First-principles data

At the RPBE level, asymmetric high-angle Σ27 GB in fcc Rh (35.4°) with (1 -4 1) and (-11 -4 5) terminating planes and interstitial C (ML-potential energy ranking 16 of 129 (1 = lowest energy), solute loading 1.09 atoms per nm²) (remark: not checked against measurements) shows a segregation energy from its most stable site in bulk Rh (negative if bound) of -0.53 eV.